DFT results

MACE-MPA-0 (machine-learned potential) run on Hf₂Mo in Cmcm finished: heat of formation = -0.03 eV atom⁻¹
optB88-vdW run on Cs₃AgAuCl₂Br₃ in I4mm finished: mean atomic volume = 37.2 Å³ per atom
optB88-vdW run on AgIn2 in P4/mmm (remark: doubtful: it includes the strain energy of another functional's geometry) finished: heat of formation = 0.02 eV atom⁻¹
MS-PBEl run on Zr₂Pt in Immm finished: density of states within about 0.4 eV of the Fermi energy = 0.596 states/eV per atom
optB88-vdW run on Mg₂NiN₂ in Fmmm finished: net magnetization = 0.00 μB/atom
GGA-PBEsol run on ZnGa₃ in P-6m2, constrained to the ZnAl₃ lattice finished: in-plane ρλ product = 5.139 10⁻¹⁶ Ω m², out-of-plane (c-axis) ρλ product = 6.760 10⁻¹⁶ Ω m²
GGA-PBEsol run on La₃P₂Te in Immm finished: mean atomic volume = 28.6 Å³ per atom
PET-MAD-S 1.6 (machine-learned potential) run on SrLa2S2F4 in I4/mmm finished: bulk modulus K = 89 GPa
GGA-PBEsol run on Cs3TeO3F3 in R3 finished: static k value = 9.7
r²SCAN run on NbMo₄Pt₂Al in P-4m2 finished: density of states within about 0.2 eV of the Fermi energy = 0.780 states/eV per atom
r2SCAN+D3(BJ) run on Li₂BiSbSe₄ in P2/m (remark: doubtful) finished: mean clamped-ion dielectric constant = 11.67, long-wavelength index of refraction (isotropic average) = 3.416
HISS run on SnSi2Ge2O9 in C2 finished: bulk modulus K = 115 GPa